First-principles data

formula  symmetry  system  method  remark  result  expt.
GeSc2Te4  R-3m  -  r²SCAN+rVV10  -  volume per atom 31 Å^3/atom  -
Ta2SrCa3O9  P-3m1  -  SevenNet-l3i5 (machine-learned potential)  -  enthalpy of formation -2.9 eV atom⁻¹  -
PbCu3  I4/mmm  -  PET-OMat-S (machine-learned potential)  without LO-TO splitting  top zone-centre optical mode 161 cm^-1  -
AlOsNbMg  F-43m  -  N12  -  conduction-band effective mass 0.34 m₀  -
RhNi3Cu4  I4/mmm  at 20 GPa  vdW-DF  -  DOS near EF (about ±0.2 eV) 1.424 states/eV per atom; degree of spin polarisation around EF -24.84 %; largest atomic spin magnetic moment 0.251 μ_B  -
paraelectric lithium niobate  -  -  DFT-r2SCAN  -  VRH shear modulus G 102.6 GPa; VRH Young's modulus 253.4 GPa; stiffness matrix element C11 294.5 GPa; stiffness matrix element C12 72.88 GPa; stiffness matrix element C13 104.3 GPa  LiNbO3 (R3c): shear modulus 68 GPa, Young's modulus 170 GPa
SnTi3  Cmcm  under +2.25% shear between [100] and [010]  DFT-r2SCAN  -  DOS near EF (about ±0.2 eV) 0.905 states/eV per atom; strain energy 0.989 meV atom⁻¹; shear stress 0.763 GPa  -
ZnN  F-43m  -  rMS-RPBEl  -  DOS near EF (about ±0.2 eV) 0.769 states/eV per atom; average vF 4.586 10⁵ m/s  -
AlInNa2Se4  I-4  -  DFT-r2SCAN  -  lowest zone-center optical phonon frequency (negative if imaginary) 56.13 cm^-1  -
GeSiC  Ima2  -  DFT-r2SCAN  -  DOS near EF (about ±0.2 eV) 0.348 states/eV per atom  -
VTa3C2P2  P-3m1  -  DFT-PBEsol  -  DOS near EF (about ±0.4 eV) 0.371 states/eV per atom  -
GaRh5P  P4/mmm  -  DFT-r2SCAN  -  stiffness matrix element C33 327.8 GPa; stiffness matrix element C44 95.35 GPa; polycrystalline Poisson's ratio ν (Hill average) 0.335; isotropic aggregate VP 5.812 km/s; transverse elastic wave velocity in the polycrystal 2.892 km/s; Debye characteristic temperature from elastic data 401.6 K  -
ZrLi2Cs2Se4  C222  -  DFT-HSE06  -  calculated band gap 3.5 eV  -
kotulskite (palladium monotelluride)  P6_3/mmc  under +1.12% shear between [0001] and [1-100]  DFT-PBEsol  -  calculated band gap 0.0 eV  unstrained PdTe (NiAs type, P63/mmc): band gap 0 eV (a metal, no gap)
AgRuW2  Pmm2  at 4 gigapascals  DFT-PBEsol  -  volume per atom 15 Å^3/atom  -
tin sesquisulfide  R-3m  -  DFT-HSE06  -  calculated min. direct gap 0.864 eV  -
copper germanium sulfide  Imm2  (001) plane strained biaxially by +1%  DFT-r2SCAN  -  longest Cu bond length in the first coordination shell 2.313 Å  -
bismuth oxysulfide  Pnnm  (100) plane strained biaxially by +1%  DFT-r2SCAN  -  volume per atom 18 Å^3/atom  -
AlCdAgTe3  Cm  -  DFT-r2SCAN  doubtful  hole effective mass (harmonic mean over directions) 0.637 m₀  -
Mg3Ni2In2  R-3m  -  DFT-HSE06  -  DOS near EF (about ±0.2 eV) 0.256 states/eV per atom; VRH shear modulus G 29.92 GPa; VRH Young's modulus 79.08 GPa; stiffness matrix element C11 135.3 GPa; stiffness matrix element C12 90.44 GPa; stiffness matrix element C13 29.79 GPa  -
CaSr2Br6  C2/m  -  r²SCAN+D3(BJ)  -  enthalpy of formation -2.6 eV atom⁻¹  -
CaFr4P2  R-3m  -  PET-MAD-S 1.6 (machine-learned potential)  -  lowest zone-center optical phonon frequency (negative if imaginary) 30.64 cm^-1  -
Ni2SrSiGe  I4mm  -  DFT-PBEsol  -  bulk modulus 83 GPa  -
Ag2SiO3  P212121  -1.6% uniaxial strain along [010]  DFT-PBEsol  -  conduction-band effective mass 0.59 m₀  -
AlFeSc2C  P4/mmm  at 12 gigapascals  DFT-r2SCAN  -  relative change in volume ΔV/V0 -7.534 %  -
BaCdO2  P4/mmm  -  DFT-HSE06  -  stiffness matrix element C44 47.37 GPa; polycrystalline Poisson's ratio ν (Hill average) 0.291; isotropic aggregate VP 4.763 km/s; transverse elastic wave velocity in the polycrystal 2.584 km/s; Debye characteristic temperature from elastic data 331.6 K  -
HfZrSi  I4/mmm  lattice parameters set to ZrTiSi values  DFT-r2SCAN  -  DOS near EF (about ±0.2 eV) 0.512 states/eV per atom; VRH shear modulus G 85.01 GPa; VRH Young's modulus 221.1 GPa; stiffness matrix element C11 246.7 GPa; stiffness matrix element C12 185.5 GPa; stiffness matrix element C13 103.9 GPa  -
VS2H  R3m  ε_[1-100] = +2%, uniaxial  CHGNet 0.3.0+D3(BJ) (machine-learned potential)  doubtful: it relaxed to a cell whose proportions differ from the given one's by over 8%  strain energy 1.666 meV atom⁻¹; uniaxial normal stress (compression negative) 2.452 GPa  -
RhRb2CsO4  I-4m2  ε_[001] = -3%, uniaxial  PBEsol+DMFT  -  largest long-lived d-shell local moment in the paramagnetic state 0.734 μ_B; maximum equal-time d-shell moment 1.544 μ_B  -
Cu4CaSbAs  Cmmm  -  MACE-MPA-0 (machine-learned potential)  -  volume per atom 17 Å^3/atom  -
ZrCoSi  Pnma  +2.4% biaxial strain in the (010) plane, other dimensions held  DFT-PBEsol  -  DOS near EF (about ±0.4 eV) 0.737 states/eV per atom; strain energy 20.32 meV atom⁻¹; ⟨σ∥⟩ (tension positive) 8.915 GPa  -
lanthanum bismuthide  P4/mmm  -  N12  doubtful  average vF 3.295 10⁵ m/s  -